Simulation summary

Within r²SCAN, from the optical spectrum, Sc2In6SnC (R-3m) is found to have a Drude plasma frequency of 5.43 eV.